r2SCAN+rVV10 predicts that amorphous 62.6Al$_2$O$_3$–27.6HfO$_2$–9.8SrO (mol%) (remark: a learned potential made the glass) has a density (d) of 4.658 g/cm3, a modulus of elasticity of 144 GPa, a cation coordination number (mean) of 5.05, a mean nearest-neighbour bond distance of 1.938 Å and an energy of formation from the elements of -3.33 eV/atom.
r2SCAN+rVV10 predicts that a-Hf$_{0.77}$Si$_{0.23}$O$_{1.854}$N$_{0.098}$ (remark: a learned potential made the glass) has a density (d) of 7.918 g/cm3, a modulus of elasticity of 136 GPa, a cation coordination number (mean) of 5.78, a mean nearest-neighbour bond distance of 2.033 Å and an energy of formation from the elements of -3.43 eV/atom.